{"compound": "a shorted capacitor of polar (Pca21) Hf0.5Zr0.5O2 (001) between W(110) electrodes", "system": "8 cation planes thick, ordered alloy, bcc W strained to fit the film, abrupt single-domain model, polarization counted from cubic fluorite, with 1 O added for each outermost cation at its top interface, polarized away from the top interface", "method": "r2SCAN+rVV10", "remark": "the same calculation in HSE06 missed its lab check", "electron SBH at the interface on the tail side of the polarization vector [eV]": 2.13, "n-type SBH (polarization into the interface) [eV]": 1.92, "Schottky barrier for holes ΦBp (P away from the contact) [eV]": 2.49, "p-type Schottky barrier with polarisation pointing towards the interface [eV]": 2.70}
{"compound": "amorphous In-Ga-Zn-O (In:Ga:Zn = 5:1:3)", "system": "In atom (neighbours O at 2.05, 2.13, 2.20, 2.21 and 2.37 Å; H at 2.20 Å; nearest metal In at 3.09 Å; 2.2 Å from the defect) at interstitial H (charge 0; as H on metal; nearest metals Zn at 1.7 Å, In at 2.2 Å, Zn at 2.6 Å, Ga at 3.0 Å and Ga at 3.2 Å)", "method": "LAK on r2SCAN geometries", "remark": "a learned potential made the glass; the structure isn't a minimum in HSE06; the isotropic part lacks core polarization; this form is never the stable one in HSE06", "¹¹⁵In Fermi contact hyperfine coupling [MHz]": -107, "¹¹⁵In HFCC (smallest-magnitude principal component) [MHz]": -89.0, "A_mid(¹¹⁵In) (hyperfine principal value of intermediate magnitude) [MHz]": -116, "¹¹⁵In hyperfine coupling tensor principal component (largest in magnitude) [MHz]": -117}
{"compound": "amorphous In-Ga-Zn-O (In:Ga:Zn = 2:1:1)", "system": "11 O atoms (those within 4 Å of the defect) at an O vacancy (charge 0; the missing O was bonded to 3 In; nearest metals In at 1.7 Å, In at 1.9 Å, In at 2.3 Å, In at 3.1 Å and Ga at 3.3 Å)", "method": "r2SCAN meta-GGA", "remark": "not checked against measurements; a learned potential made the glass", "mean O 1s binding energy shift in the initial-state approximation, relative to the same atoms without the defect [eV]": 0.07}
{"compound": "amorphous Si3N4 with 4.3 NH2 and 4.3 NH per nm²", "system": "WF6 adsorbed on a full inhibitor layer of acetic acid (bound by AcOH + NH2* → C2H3O2* + NH3; 4.3 per nm²), less one molecule per cell,, 1.16 nm² cell", "method": "transition-state theory on rev-vdW-DF2//r2SCAN+rVV10", "remark": "not checked against measurements; one patch of a glass that a learned potential made; the slab has a lower form; with estimated vibrations", "common logarithm of k_des in s⁻¹ for the molecularly adsorbed species leaving intact at 250 °C": 13.0}
{"compound": "amorphous SiO2 with 4.1 OH per nm²", "system": "etch step (*O)2SiF2 + H2O(g) → (*O)SiF2(OH) + *OH (H2O breaking the Si-O back bond; once the site has reacted with 1 HF), at a site where one Si atom starts bonded to F at 1.57, F at 1.57, O at 1.61, O at 1.61 Å, 1.45 nm² cell", "method": "ωB97M-V//r2SCAN+rVV10", "remark": "not checked against measurements; one patch of a glass that a learned potential made; one site of one small amorphous model; the surface is metastable, as it has a lower form", "adsorption energy of the reactant in the initial state, negative when bound [eV]": -0.73, "energy of reaction, separated reactants to product [eV]": -0.36, "lowest reaction energy found among the sites, separated reactants to product [eV]": -0.51}
{"compound": "lone sodium (Na) atom on free-standing monolayer h-BN with an isolated B vacancy, lattice stretched 4% in both in-plane directions", "system": "adsorbed state, 71-atom supercell of the sheet", "method": "HSE06+rVV10 on r2SCAN+rVV10 geometries", "HOMO energy relative to the vacuum level on the atom's side [eV]": -5.78, "LUMO energy relative to the vacuum level on the atom's side [eV]": -3.73}
{"compound": "gas-phase dissociative ionization e⁻ + GeH2MeCl → GeH2Cl + CH3⁺ + 2 e⁻", "method": "CCSD(T)//ωB97X-D3(BJ)", "remark": "not checked against measurements", "minimum energy thermochemically required for the reaction at 0 K [eV]": 13.22}
{"compound": "Cr(CO)6 adsorbed on bare Cu(111)", "system": "coverage 1.14 per nm², intact", "method": "rev-vdW-DF2", "remark": "the same calculation in r2SCAN+rVV10 missed its lab check; at best metastable, as a reacted form is lower in r2SCAN+rVV10", "adsorbate binding energy Eb (more negative = stronger binding) [eV]": -0.30}
{"compound": "electron-induced dipolar dissociation of gaseous GeF₃(OH) into F⁻ and GeF₂(OH)⁺", "method": "r2SCAN-D4//ωB97X-D3(BJ)", "remark": "not checked against measurements", "minimum energy thermochemically required for the reaction at 0 K [eV]": 11.25}
{"compound": "TiS", "space_group": "P6̄m2", "system": "r2SCAN-relaxed structure", "method": "r2SCAN meta-GGA", "⟨vF⟩ [×10⁵ m/s]": 3.04}
{"compound": "gas-phase reaction AuMe3(py) → AuMe3 + pyridine", "system": "py: pyridine", "method": "a collision-limit estimate on r2SCAN-D4//PBE0-D3(BJ)", "remark": "not checked against measurements", "log₁₀ of the upper-bound high-pressure-limit rate coefficient in s⁻¹ at 200 °C": 5.6, "log₁₀ of the upper-bound high-pressure-limit rate coefficient in s⁻¹ at 300 °C": 7.9, "log₁₀ of the upper-bound high-pressure-limit rate coefficient in s⁻¹ at 400 °C": 9.6}
{"compound": "amorphous InGaZnO₄ (a-InGaZnO₄)", "system": "O atom (bonded to 1 Ga and 2 Zn; 3.46 Å from the defect) at an O vacancy holding one H (charge +1; as H on metal; the missing O was bonded to 1 In, 1 Ga and 1 Zn; nearest metals Zn at 1.9 Å, Ga at 2.0 Å, In at 2.2 Å, Ga at 2.6 Å and Ga at 2.9 Å)", "method": "r2SCAN meta-GGA", "remark": "such values missed their lab check; a learned potential made the glass; the sign means little, as η is near 1", "¹⁷O NMR quadrupolar coupling parameter C_Q [MHz]": 3.49, "EFG tensor asymmetry": 0.98}
{"compound": "amorphous In-Ga-Zn-O (In:Ga:Zn = 2:1:3)", "system": "In atom (neighbours O at 2.03, 2.16, 2.18 and 2.27 Å; nearest metal Zn at 2.80 Å; 1.98 Å from the defect) with the most spin in its sphere at an O vacancy (charge +1; the missing O was bonded to 1 In and 2 Zn; nearest metals Zn at 1.5 Å, In at 2.0 Å, Zn at 2.6 Å, Zn at 3.3 Å and Zn at 3.4 Å)", "method": "HSE06 on r2SCAN geometries", "remark": "a learned potential made the glass; it may ionize in a larger cell; this form is never the stable one in HSE06", "s-like net spin within the atom's PAW radius [electrons]": 0.082, "p-projected spin density integrated over the atomic PAW sphere [electrons]": 0.050, "local d spin magnetization in the PAW sphere [electrons]": 0.017}
{"compound": "PtSi", "space_group": "Pnma", "system": "antisite disorder, long-range order parameter 0.50, where 1 is ordered and 0 random", "method": "LDA on PBEsol geometries", "remark": "the perfect host distorts too; the lattice partly rebuilt itself on relaxing; a cell changed shape, which a film might not allow; not fully relaxed", "N(EF) [states/(eV atom)]": 0.31, "excess energy per atom over the defect-free crystal [eV/atom]": 0.247}
{"compound": "process IrH(CO)(g) + e⁻ → Ir(CO)(g) + H⁺(g) + 2e⁻", "method": "ωB97M-V//ωB97X-D3(BJ)", "remark": "not checked against measurements; includes a large, rough spin-orbit shift", "minimum energy thermochemically required for the reaction at 0 K [eV]": 16.08}
{"compound": "Al(N(CH₃)₂)(CH₃)₂/Al₃Ti(110) (Al-terminated)", "method": "r2SCAN+rVV10//rev-vdW-DF2", "remark": "the same calculation in rev-vdW-DF2 missed its lab check; some starts fell apart, so it may be short-lived", "adsorption energy ΔE_ads (exothermic negative) [eV]": -1.90, "energy of formation from Al(s), CH₄(g), NH₃(g) and H₂(g) [eV]": 1.32}
{"compound": "antipolar orthorhombic (Pbca) Hf0.5Zr0.5O2 with Ce on 6.25% of the cation sites", "system": "stress-free, one quasi-random Hf15Zr15Ce2O64 cell", "method": "DFT-LDA", "remark": "not checked against measurements", "energy difference from the polar Pca2_1 phase, E − E(Pca2_1) [meV per formula unit]": -11.7}
{"compound": "HfO₂", "space_group": "Pca2₁", "system": "Ir_Hf", "method": "HSE06 hybrid DFT", "lowest thermodynamically stable charge state [e]": -3}
{"compound": "chlorine loss from adsorbed SiBr₃Cl (SiBr₃Cl* → SiBr₃* + Cl*) on the Si/Ti-terminated C54-TiSi₂(131) slab with bulk axes a < b < c", "method": "harmonic transition-state theory on rev-vdW-DF2", "remark": "this method missed its lab check on barriers; it probably has a faster way to split; only an estimate, as no saddle converged; a reactant or product has no intact minimum", "log10 kb (s⁻¹ per site, unit coverages) at 300 °C": -10.3}
{"compound": "free pair of neutral silicon and iron atoms", "system": "zero of energy at infinitely separated atoms, lowest electronic state obtained", "method": "scalar-relativistic ωB97M-V", "remark": "not checked against measurements", "interaction energy ΔE_int at 0.5 Å [eV]": 737.7, "interaction energy ΔE_int at 0.6 Å [eV]": 428.1, "interaction energy ΔE_int at 0.7 Å [eV]": 260.9, "interaction energy ΔE_int at 0.8 Å [eV]": 156.3, "interaction energy ΔE_int at 0.9 Å [eV]": 92.74, "interaction energy ΔE_int at 1 Å [eV]": 55.76}
{"compound": "gaseous Ga(CH2SiMe3)Cl2", "system": "name: dichloro(trimethylsilylmethyl)gallium", "method": "ωB97M-V//ωB97X-D3(BJ)", "ionisation energy (vertical) [eV]": 10.18}
{"compound": "clean AlN(0001)-(2×2) with Al adatoms", "system": "reaction GeH4(g) → GeH3* + H* (dissociative adsorption; GeH3 goes to the Al rest atom and H to the Al adatom) at an adatom and the nearest rest atom (bare Al and bare Al), 1.00 nm² surface cell", "method": "rev-vdW-DF2//r2SCAN+rVV10", "remark": "not checked against measurements; one fragment hasn't reached its own site; other bonds change too; the product isn't quite the equation's", "product energy referenced to the separated reactants [eV]": -1.57}
{"compound": "amorphous In-Ga-Zn-O (In:Ga:Zn = 1:1:2)", "system": "In atom (neighbours O at 2.05, 2.09, 2.14 and 2.21 Å; nearest metal In at 3.06 Å; 2.27 Å from the defect) at an O vacancy (charge +1; the missing O was bonded to 2 In and 2 Zn; nearest metals Zn at 2.0 Å, In at 2.1 Å, In at 2.3 Å, Zn at 2.5 Å and In at 3.2 Å)", "method": "LAK on r2SCAN geometries", "remark": "a learned potential made the glass; this form is never the stable one in HSE06", "s-like net spin within the atom's PAW radius [electrons]": 0.021, "p-projected spin density integrated over the atomic PAW sphere [electrons]": 0.010, "local d spin magnetization in the PAW sphere [electrons]": 0.004}
{"compound": "amorphous indium-gallium oxide (1:5 In:Ga)", "system": "Ga atom (bonded to 4 O; to 5 O without the defect; 2.08 Å from the defect) at an O vacancy holding one H (charge -1; as H on metal; the missing O was bonded to 3 Ga; nearest metals Ga at 1.6 Å, In at 1.8 Å, Ga at 2.1 Å, Ga at 3.1 Å and Ga at 3.4 Å)", "method": "LAK on r2SCAN geometries", "remark": "such values missed their lab check; a learned potential made the glass; metals trap two of the electrons, and in HSE06 such forms are almost never as stable as charge +1", "nuclear quadrupole coupling constant C_Q of ⁷¹Ga [MHz]": -14.0}